Calculated properties

According to DFT (PBEsol), trigonal Al$_5$Ni in P$\bar{3}$m1, No. 164 has a calculated bandgap energy of 0.00 eV.

At the optB88-vdW level, hexagonal B$_2$InN$_3$ in P6$_3$/m, No. 176 (under 3 GPa) shows a calculated bandgap energy of 1.60 eV.

At the hybrid DFT (HSE06) level, Cd8Se3Te5 in P3m1 shows a calculated bandgap energy of 1.10 eV.

According to hybrid DFT (HSE06), trigonal C$_3$GeSi$_3$Sn in P3m1, No. 156 (ε_[0001] = -3%, uniaxial) has a calculated bandgap energy of 0.00 eV.

At the DFT-LDA level, trigonal Co$_3$InMn$_2$ in P$\bar{3}$m1, No. 164 shows a calculated bandgap energy of 0.00 eV.

According to hybrid DFT (HSE06), monoclinic CuO$_8$S$_2$Zn in C2/m, No. 12 ((001)-plane biaxial strain: +1.5%) has a calculated bandgap energy of 3.08 eV.

At the vdW-DF3-opt1 level, monoclinic BaSe$_4$SrTi in P2$_1$/m, No. 11 shows a calculated bandgap energy of 1.74 eV.

Experimentally, GaInP2 (phase not stated) has a band gap of 1.83 eV (p-type layer in tandem cell). At the DFT-LDA level, trigonal GaInP$_2$ in P3m1, No. 156 shows a calculated bandgap energy of 0.63 eV.

At the hybrid DFT (HSE06) level, monoclinic Ag$_2$O$_6$PV in C2/m, No. 12 ((100)-plane biaxial strain: +2%) shows a calculated bandgap energy of 3.40 eV.

According to evGW0@PBEsol, ZrTiSe2H2Br2 in R3m (-2.25% biaxial strain in the (0001) plane) has a calculated bandgap energy of 2.71 eV.

According to LAK, rhombohedral CaO$_8$S$_2$Sr in R$\bar{3}$, No. 148 (ε_[0001] = -1.6%, uniaxial) has a calculated bandgap energy of 6.90 eV.

At the vdW-DF-cx level, Ag₂HgGeO₄ in Fmm2 shows a calculated bandgap energy of 0.00 eV.

At the hybrid DFT (HSE06) level, monoclinic CdSSeSn in P2/m, No. 10 shows a calculated bandgap energy of 0.45 eV.

At the HISS level, orthorhombic Cu$_5$PtTaTi in Pmm2, No. 25 ((001)-plane biaxial strain: -1.2%) shows a calculated bandgap energy of 0.00 eV.

According to DFT-LDA, Y2Cr2Si3 in C2/m has a calculated bandgap energy of 0.00 eV.

According to DFT-LDA, C17H22B10 in P-1 (at 1 GPa) has a calculated bandgap energy of 1.90 eV.

According to M08-HX, post-aragonite CaCO3 in Pmmn has a calculated bandgap energy of 9.38 eV.

According to DFT (r2SCAN), orthorhombic NbNi$_5$RuW in Pmm2, No. 25 has a calculated bandgap energy of 0.00 eV.

According to hybrid DFT (HSE06), orthorhombic Hf$_3$OSi in Cmcm, No. 63 (constrained to the Ti$_3$SiO lattice) has a calculated bandgap energy of 0.00 eV.

At the rev-vdW-DF2 level, monoclinic ReSSe$_5$W$_2$ in Cm, No. 8 ((001)-plane biaxial strain: +3%) shows a calculated bandgap energy of 0.00 eV.

In experiments on unstrained Sb2Te3 (rhombohedral, R-3m), the band gap is 0.3 eV. At the M06-SX level, rhombohedral diantimony tritelluride (shear strain of +3.6% between the [11$\bar{2}$0] and [1$\bar{1}$00] directions) shows a calculated bandgap energy of 0.41 eV.

At the hybrid DFT (HSE06) level, tetragonal Cd$_3$Mg$_2$S$_3$Te$_2$ in I$\bar{4}$m2, No. 119 shows a calculated bandgap energy of 1.87 eV.

At the hybrid DFT (HSE06) level, tetragonal CuNb$_3$ in P4/nmm, No. 129 shows a calculated bandgap energy of 0.00 eV.

According to DFT (PBEsol), hexagonal GeTiV in P$\bar{6}$2m, No. 189 has a calculated bandgap energy of 0.00 eV.

According to WC, D022 TaPd3 in I4/mmm (+1.6% uniaxial strain along [100]) has a calculated bandgap energy of 0.00 eV.

At the hybrid DFT (HSE06) level, rhombohedral CoFeLa$_2$O$_6$ in R$\bar{3}$, No. 148 (ε_[0001] = -0.75%, uniaxial) shows a calculated bandgap energy of 2.95 eV.

At the PBEsol+D3(BJ) level, Li12As2BiP in Imm2 (-1.2% uniaxial strain along [010]) shows a calculated bandgap energy of 0.29 eV.

According to HSE12s, Pt3Mn4 in R3 (at 20 GPa) (remark: not the ground state) has a calculated bandgap energy of 0.00 eV.

At the hybrid DFT (HSE06) level, trigonal LuO$_6$Sc$_2$Y in P$\bar{3}$m1, No. 164 shows a calculated bandgap energy of 4.86 eV.

At the DFT (r2SCAN) level, a sheet of ZrO2 shows a calculated bandgap energy of 4.96 eV.

At the HSEsol level, Bi₂RuAlO₆ in R3̄, rhombohedral (+1.5% biaxial strain in the (0001) plane, other dimensions held) shows a calculated bandgap energy of 0.00 eV.

According to WC, monoclinic Ag$_2$CdS$_2$SeSnTe in Cm, No. 8 (ε_[010] = +1.2%, uniaxial) has a calculated bandgap energy of 0.00 eV.